DFT results

formula & symmetry & case & theory & remark & result \\
\hline
BCoNSc & No. 129 & - & r2SCAN+SOC & - & D(E) averaged from about 0.4 eV below to about 0.4 eV above E$_F$ 0.334 states/eV per atom \\
Al$_2$GaIr$_2$La$_2$ & No. 12 & - & optB88-vdW & - & formation energy from the elements -0.75 eV atom⁻¹ \\
Cd$_2$S$_2$TeZn & No. 8 & - & PBEsol & - & formation energy from the elements -0.56 eV atom⁻¹ \\
AgAu$_2$ & No. 139 & O$_\text{i}^{0}$ defect, Ag-rich environment, 27 atoms per supercell & HSE06 & doubtful: it includes the strain energy of another functional's geometry & defect formation enthalpy ΔH$_f$ 1.40 eV \\